First-principles data

LDA on r²SCAN+rVV10 geometries predicts that a polar o-phase (Pca21) Hf$_{0.5}$Zr$_{0.5}$O$_2$ (001) layer between two grounded Si-terminated CoSi$_2$ (001) contacts (8 cation planes thick, ordered alloy, fluorite-type CoSi2 strained to fit the film, abrupt single-domain model, polarization counted from cubic fluorite, with 1/2 N added for each outermost cation at its top interface, polarized toward the top interface) (remark: the same calculation in HSE06 missed its lab check; the electrode is strained by up to 5.1%) has an electron barrier (interface that the polarization points away from) of 1.14 eV, an electron barrier (interface that the polarization points toward) of 0.74 eV, a hole barrier (interface that the polarization points away from) of 2.83 eV and a hole barrier (interface that the polarization points toward) of 3.24 eV.
rev-vdW-DF2 predicts that the band of the antisymmetric W-F stretch of F bonded to W (one mode per cell) at the reacting site after the step WF5* → WF4* + F* (earlier: WF6 dissociates at its bond to F) on clean (0001) surface of ruthenium (computational cell 1.0 nm² in area) (remark: such values missed their lab check in r2SCAN+rVV10; the product may have lower forms) has a harmonic wavenumber of 648 cm-1.
r²SCAN + one-dimensional multiphonon theory with HSE06 coupling predicts that an Ir-for-Al substitution (Ir$_{Al}$) in AlN (N↑ − N↓ equivalent to 1 μB at q = +1 and 2 μB at q = 0) (remark: from an extrapolated curve; other routes probably dominate; such values missed their lab check badly, and real capture can be far faster) has a direct multiphonon capture cross-section at 300 K (hole capture at charge 0) of 6e-24 cm².
RPBE on r²SCAN geometries gives the recoil ejection of N from the surface of N-modified Mo(110) (4.8 N nm⁻² added to the bare surface) (momentum imparted along the outward normal to the topmost atom, N, held to the surface by 3 N-Mo bonds, 0.84 nm² surface cell at 0 K) (remark: the same calculation in r2SCAN missed its lab check on differences between elements' cohesive energies) a frozen-atom removal energy (to take neutral N far away with every atom frozen) of 6.90 eV.